Calculated properties

ZrSiGeO6 in P2; DFT-PBEsol; formation energy: -2.57 eV/atom
B1 magnesium oxide(001) surface, 8.3 Å film; HSE06@PBE; theoretical band gap: 5.20 eV; vs expt.: bulk MgO (rock-salt, Fm-3m): band gap = 7.8 eV (approximate)
trigonal NbWS$_3$Se in P3m1, #156, Fe$_\text{Nb}$ defect, 1 in 4; PBE+D3(BJ) (remark: doubtful); lattice constant a: 3.213 Å; lattice constant c: 12.18 Å; mean distance from the doped site to its 6 nearest neighbours: 2.379 Å; change in volume per atom: -2.461 %
rhombohedral K$_4$ZnAs$_2$ in R$\bar{3}$m, #166, neutral K$_\text{i}$ defect, 28-atom cell, from the pure elements; DFT-PBEsol; formation energy: 0.59 eV
tetragonal Na$_6$PbO$_5$ in I4mm, #107, Cd$_\text{Na}$ defect (4-fold site), 5.56% Cd; DFT-PBE; lattice constant a: 7.880 Å; lattice constant c: 5.669 Å; mean distance from the doped site to its 4 nearest neighbours: 2.228 Å; change in volume per atom: 2.030 %
pyrite palladium diselenide, Cu$_\text{Pd}$ defect, 1 in 8; DFT-PBE (remark: doubtful: it includes the strain energy of another functional's geometry); substitution energy: 0.45 eV
tetragonal PbSiGe$_2$ in P$\bar{4}$m2, #115; DFT-PBEsol; lattice constant a: 4.144 Å; lattice constant c: 6.012 Å
orthorhombic ordered In$_{0.5}$Ga$_{0.5}$P$_{0.25}$As$_{0.5}$Sb$_{0.25}$ in Pmm2, #25; DFT-PBEsol; volume: 26.1 Å³/atom
trigonal ordered AlAs$_{0.5}$Sb$_{0.5}$ in P3m1, #156; MS2 (remark: doubtful: it includes the strain energy of another functional's geometry); formation energy: -0.36 eV/atom
orthorhombic CdZnSiO$_4$ in Imma, #74; DFT-r2SCAN; formation energy: -2.03 eV/atom
trigonal ordered Ga$_{0.625}$Al$_{0.375}$As in P3m1, #156, Ge$_\text{Ga}$ defect (site 5 of 5), 1 in 15; DFT-PBEsol (remark: doubtful: it includes the strain energy of another functional's geometry); substitution energy: 0.99 eV
trigonal ordered Ge$_{0.5}$SiSn$_{0.5}$C in P3m1, #156; PET-OMat-S (machine-learned potential); elastic constant C44: 54.20 GPa